Calculated properties

## post-reaction complex of the gas-phase protolysis MoH(O)2Br + H2 → MoH2(O)2 + HBr, singlet state
ωB97X-D3(BJ) results
Mo-Br bond length (bond that breaks during the reaction): 2.74 Å
Mayer bond order (MBO) of the Mo–Br bond cleaved during the reaction: 0.45
length of the hydrogen–hydrogen bond that breaks during the reaction: 2.55 Å
Mayer BO for the H-H bond that undergoes cleavage: 0.00
distance between the Mo and H atoms that become bonded in the reaction: 1.71 Å
MBO(Mo–H) for the bond formed during the reaction: 0.91

## reactant-side complex (gas-phase silylation, MoBr4 + SiH2Cl2 → Mo(SiHCl2)Br3 + HBr), 2S+1 = 3
ωB97X-D3(BJ) results
Mo-Br bond length (bond that breaks during the reaction): 2.39 Å
Mayer bond order (MBO) of the Mo–Br bond cleaved during the reaction: 1.07
H-Si bond length (bond that breaks during the reaction): 1.47 Å
Mayer bond order (MBO) of the H–Si bond cleaved during the reaction: 0.94
distance between the Mo and Si atoms that become bonded in the reaction: 3.78 Å
MBO(Mo–Si) for the bond formed during the reaction: 0.00